PET-OMat-S (machine-learned potential) predicts that Al3Ga3P2Sb4 (P3m1, no. 156) (+0.75% uniaxial strain along [11-20]) (remark: without LO-TO splitting) has a highest phonon wavenumber at q = 0 (without LO–TO splitting) of 404 cm^-1.
OFR2 gives Ti4GeC2Sb (P-6m2, no. 187) an average DOS within approximately ±0.2 eV of the Fermi level of 0.555 states/eV per atom.
DFT (PBEsol) gives MnTi3 (Immm, no. 71) a lowest ω_opt(Γ) (< 0 if imaginary) of 92.73 cm^-1.
DFT (PBEsol) predicts that VTaCaO6 (Cm, no. 8) has a shear sound speed (polycrystalline) of 2.067 km/s and a Debye temperature from elastic constants of 269.0 K.
HISS+SOC predicts that Rh6TaHf (P4/mmm, no. 123) has an average DOS within approximately ±0.2 eV of the Fermi level of 0.357 states/eV per atom.
DFT (PBEsol) predicts that AuBa2As (R-3m, no. 166) has an E_form of -0.84 eV/atom.
hybrid DFT (HSE06) gives InAuAg2 (P4/mmm, no. 123) an average DOS within approximately ±0.2 eV of the Fermi level of 0.224 states/eV per atom, a Fermi velocity averaged over the Fermi surface of 14.26 10⁵ m/s, a Hill-averaged shear modulus GH of 18.06 GPa, a Young's modulus (Voigt–Reuss–Hill average) of 50.95 GPa, a C11 of 107.7 GPa and a C12 of 101.5 GPa.
DFT (PBEsol) predicts that VLiTe2 (P6_3/mmc, no. 194) (remark: doubtful) has an ε(0) of 24.8.
DFT (r2SCAN) gives HfZrV2Si2 (I4mm) an E_form of -0.78 eV/atom.
r2SCAN+D3(BJ) predicts that chalcopyrite-ordered GaInAs2 has an average volume per atom of 25.1 A^3/atom.
DFT (PBEsol) gives LaAlTa2O8 (Cmmm) (remark: without LO-TO splitting) a highest phonon wavenumber at q = 0 (without LO–TO splitting) of 810 cm^-1.
hybrid DFT (HSE06) gives PdKCsGe2 (P-6m2, no. 187) (+2% biaxial strain in the (10-10) plane) an average volume per atom of 44.7 A^3/atom.